crystal  space group  theory  density of states N(E) averaged over approximately EF ± 0.2 eV [states/eV per atom]
intermetallic Ir7Ni2  P-31m  WC  1.230